First-principles data

In experiments on Sc2O3 (Ia-3), the refractive index is 1.994 (at 589 nm). Within HSE06+BSE, Sc2O3 in #12 is found to have a binding energy Eb of the lowest-energy direct exciton of 0.576 eV, a lowest bright exciton energy of 5.120 eV and a refractive index n at 589 nm with electron-hole interaction of 2.136.

AuF2 in Cmce was studied in r²SCAN+D3(BJ) (remark: doubtful: a missing or small moment may come from starting with too little spin, or none), where its D(E) averaged from about 0.2 eV below to about 0.2 eV above EF equals 0.450 states/eV per atom.

LaAu7O12 in #204 (in the LaCu7O12 lattice) was studied in r2SCAN, where its D(E) averaged from about 0.4 eV below to about 0.4 eV above EF equals 0.223 states/eV per atom.

Sc2Se2Te in #71 ((001) plane strained biaxially by -1%) was studied in HSE06, where its conduction-band effective mass equals 0.51 m₀.

Within rSCAN, LiIn2Te3I in #8 is found to have a computed Eg of 1.56 eV.

Within PET-OMAD-S (machine-learned potential), kotulskite (PdTe) is found to have a Voigt–Reuss–Hill shear modulus of 24.05 GPa, a Young's modulus E in the Hill approximation of 67.21 GPa, a C11 of 140.0 GPa, a C12 of 102.8 GPa, a C13 of 83.67 GPa and a C33 of 160.5 GPa.

RuO4 in C2/c (-1% biaxial strain in the (100) plane) was studied in r²SCAN+D3(BJ) (remark: doubtful), where its direction-averaged hole mass mh (harmonic mean) equals 2.381 m₀.

Within rVV10, chlorothiazide form I (C7H6ClN3O4S2) ((001) plane strained biaxially by +0.5%) (remark: doubtful: the k-points may have missed a band edge, or a crossing of bands) is found to have a conduction-band effective mass of 4.22 m₀.

Within r2SCAN, Sr3TiFe2O9 in #123 (ε_[110] = +0.8%, uniaxial) is found to have a net magnetization of 0.53 μ_B/atom.

Within N12, Hf2FeIr3 in #65 (+1.5% [001] uniaxial strain, lateral dimensions fixed) is found to have a D(E) averaged from about 0.2 eV below to about 0.2 eV above EF of 0.772 states/eV per atom, a spin polarisation in the vicinity of the Fermi level of -32.95 %, a highest spin magnetic moment among all atomic sites of 1.827 Bohr magnetons, an E_strained − E_unstrained of 3.344 meV atom⁻¹ and a tension-positive uniaxial stress of 5.148 GPa.

Sr2Zr3O8 in #12 was studied in MACE-MPA-0 (machine-learned potential) (remark: without LO-TO splitting), where its highest Γ-point phonon frequency equals 589 cm-1.

Hf3ScBi2As2 in #156 was studied in r2SCAN, where its bulk elastic modulus equals 102 GPa.

Within AM05, WRh2Co in Ama2 is found to have a D(E) averaged from about 0.2 eV below to about 0.2 eV above EF of 0.756 states/eV per atom, a spin polarisation in the vicinity of the Fermi level of 2.23 % and a highest spin magnetic moment among all atomic sites of 0.527 Bohr magnetons.

Within rev-vdW-DF2, demicheleite-(I) (BiSI) in #62 (remark: doubtful) is found to have a direction-averaged hole mass mh (harmonic mean) of 0.681 m₀.

austenite (Fe) (ε_[110] = -1%, uniaxial) was studied in MACE-MPA-0 (machine-learned potential), where its E_strained − E_unstrained equals 0.541 meV atom⁻¹ and its tension-positive uniaxial stress equals -1.776 GPa.

YZnGa in #194 was studied in PBEsol, where its a-axis length equals 4.339 Å, its unit cell dimension c equals 7.174 Å, its density ρ equals 6.361 g/cm³, its mean nearest-neighbour distance equals 2.697 Å and its shortest Ga–X distance (X any atom) equals 2.505 Å.

Sn4S6SeTe in #160 (sheared by +3.6% between the [11-20] and [0001] axes) was studied in PBEsol (remark: doubtful: the gap is so narrow that the bands may be crossed or inverted), where its computed smallest direct gap equals 0.093 eV.

Within r2SCAN, Pd6CoNi2Sn3 in #12 is found to have a D(E) averaged from about 0.4 eV below to about 0.4 eV above EF of 0.409 states/eV per atom, a spin polarisation in the vicinity of the Fermi level of -11.31 % and a highest spin magnetic moment among all atomic sites of 1.948 Bohr magnetons.

Within r²SCAN+SOC, Sc2AgCu2 in #139 is found to have a D(E) averaged from about 0.2 eV below to about 0.2 eV above EF of 0.524 states/eV per atom.

Within r²SCAN+rVV10, MnCu2B4 in #71 is found to have a D(E) averaged from about 0.2 eV below to about 0.2 eV above EF of 0.254 states/eV per atom, a spin polarisation in the vicinity of the Fermi level of 25.37 % and a highest spin magnetic moment among all atomic sites of 2.920 Bohr magnetons.

Sc2YAlN4 in #8 (in the Sc2InAlN4 lattice) was studied in PBEsol, where its mean nearest-neighbour distance equals 2.140 Å and its ⟨d⟩ from the Y site to its 6 NNs equals 2.300 Å.

Hf5Bi4 in #87 (+1.6% biaxial strain in (001), no Poisson relaxation) was studied in HSE06, where its computed Eg equals 0.00 eV.

Zr4Ta2SiC4 in #12 (under 4 GPa pressure) was studied in r2SCAN, where its a-axis length equals 5.816 Å, its cell parameter along the b axis equals 10.02 Å, its unit cell dimension c equals 5.812 Å, its density ρ equals 8.463 g/cm³, its mean nearest-neighbour distance equals 2.269 Å and its shortest bond length from Si to its first coordination sphere equals 2.388 Å.

Within r²SCAN+rVV10, TaMo2W3Al2 in #5 is found to have a D(E) averaged from about 0.2 eV below to about 0.2 eV above EF of 0.297 states/eV per atom.